Calculated properties

* Ta(110) with adsorbed H2O and no other surface species or termination layer, coverage 0.81 per nm², intact: rev-vdW-DF2 (remark: at best metastable, as a reacted form is lower in r2SCAN+rVV10) shortest interfacial O-Ta bond, adsorbate O to substrate Ta 2.43 Å
* acetic acid adsorbed on bare cubic TaN(100), distorted, coverage 0.65 per nm², intact: rev-vdW-DF2 (remark: the thin slab distorts; the surface is metastable, as it has a lower form; at best metastable, as a reacted form is lower in r2SCAN+rVV10) shortest interfacial O-Ta bond, adsorbate O to substrate Ta 2.09 Å